Calculated properties

Compound, Space group, System, Theory, Remark, Result
Ca2TiRh4As3, P-4m2, -, rev-vdW-DF2, -, mean density of states in a window of roughly ±0.4 eV centred on E_F 0.607 states/eV per atom
MgSc2SnSi, Pmc21, -, WC, -, theoretical VBM–CBM gap 0.00 eV
Pd4BiAs3, Imm2, "(010) surface, 12.0 Å film", r²SCAN+SOC, doubtful: it includes the strain energy of another functional's geometry, specific surface energy 1.05 J m-2
MgSc2Pd3, P4/mmm, -, MACE-MPA-0 (machine-learned potential), -, elastic stiffness coefficient c44 44.05 GPa; Poisson's ratio ν_H in the Hill approximation 0.338; aggregate compressional wave velocity V_P 4.498 km s⁻¹; shear sound speed (polycrystalline) 2.225 km s⁻¹; θ_D from elastic constants 286.2 K
Ti2NbAl3, Cmmm, "Al_Nb (q = 0) center, 36-atom cell", HSE06, -, mean density of states in a window of roughly ±0.4 eV centred on E_F 0.456 states/eV per atom
ScHf3C2S2, P3m1, "(11-20)-oriented surface, 5.0 Å film", PBEsol, -, E_vac − E_F 3.45 eV
Pd9ZnBi2, P4/mmm, -, PET-MAD-S 1.6 (machine-learned potential), -, elastic stiffness coefficient c44 52.15 GPa; Poisson's ratio ν_H in the Hill approximation 0.352
WRh3, P63/mmc, -, HSE06, -, mean density of states in a window of roughly ±0.4 eV centred on E_F 0.540 states/eV per atom
Zr2AuGe2, P4/mbm, "(100)-oriented surface, 3.4 Å film", MS1, -, mean density of states in a window of roughly ±0.2 eV centred on E_F 0.826 states/eV per atom
Pd2NiZn, Fm-3m, "Au_Pd center, 1 in 16", r2SCAN, "doubtful: the cells may be in different spin or electronic states, so their differences needn't come from the stated change", mean density of states in a window of roughly ±0.4 eV centred on E_F 0.663 states/eV per atom; electron spin polarization in an energy window around E_F -63.53 %; net spin magnetisation per cell 6.757 μ_B; highest spin moment of any atom 0.833 μ_B
Zr3Co2Cu3, P-62m, -, PBEsol, -, formation enthalpy -0.22 eV atom⁻¹
Ba4Bi2S, C2/m, -, WC, -, volume 39.6 Å³ per atom
gamma′-Ni3Al, -, -, PBEsol, -, volume 10.9 Å³ per atom
Mg2Sc2Pd3Pt9, I4/mmm, -, PBEsol, -, volume 15.2 Å³ per atom
K3ZrNb2O9, P-3m1, "Zr_i (q = 0) center, 30-atom cell", r2SCAN, -, mean density of states in a window of roughly ±0.4 eV centred on E_F 0.221 states/eV per atom
TmPd2Si2, I4/mmm, -, PBEsol+SOC, -, mean density of states in a window of roughly ±0.2 eV centred on E_F 2.166 states/eV per atom; highest spin moment of any atom 1.221 μ_B; magnitude of the largest atomic orbital magnetic moment 2.305 μ_B
In2BiSb3, P-6m2, -, PET-OMat-S (machine-learned potential), doubtful: the cell and its end members may not have kept one structure, "energy of mixing ΔE_mix (reference states: InBi2 and InSb2, both in space group P6/mmm) 3.549 meV per atom"
Ti6C2N, P42/mnm, -, PET-OMAD-S (machine-learned potential), -, formation enthalpy -0.99 eV atom⁻¹
Al3B2As5, Cm, -, r2SCAN, -, lattice parameter a 6.591 Å; lattice parameter b 18.71 Å; c 3.724 Å
CoCuP, P4/nmm, -, PBEsol, -, mean density of states in a window of roughly ±0.4 eV centred on E_F 0.565 states/eV per atom
TiMoVO6, P42nm, "(100)-oriented surface, 9.4 Å film", r2SCAN, -, VBM depth below vacuum 5.55 eV
Co3NiO8, R-3m, -, LDA, -, mean density of states in a window of roughly ±0.4 eV centred on E_F 0.778 states/eV per atom; electron spin polarization in an energy window around E_F -29.81 %; highest spin moment of any atom 0.492 μ_B
Hf2SnS4Se2, P3m1, "Sn_Hf (q = 0) center (next to 3 S and 3 Se), 36-atom cell, from the pure elements", rVV10, -, E_form 3.70 eV
PdNi2Ge2, Pm, "(010) surface, 9.2 Å film", HSE06, -, theoretical VBM–CBM gap 0.00 eV